{"compound": "CuS2Se3Y6(010) surface", "space_group": "C2/m", "system": "11.9 Å slab", "method": "HSE06", "density of states within about 0.2 eV of the Fermi energy [states/eV per atom]": 0.224}
{"compound": "Zr8Bi", "space_group": "I4/mmm", "method": "r2SCAN", "density of states within about 0.2 eV of the Fermi energy [states/eV per atom]": 1.075}
{"compound": "CoMnNiSe3", "space_group": "P2_1/m", "system": "nanosheet, 1-layer slab", "method": "SOGGA", "remark": "doubtful", "density of states within about 0.2 eV of the Fermi energy [states/eV per atom]": 0.655, "degree of spin polarisation around EF [%]": 33.25, "largest atomic spin magnetic moment [Bohr magnetons]": 3.099}
{"compound": "IrSr2Zn(11-20) surface", "space_group": "R3m", "system": "10.8 Å slab", "method": "vdW-DF", "density of states within about 0.2 eV of the Fermi energy [states/eV per atom]": 0.638}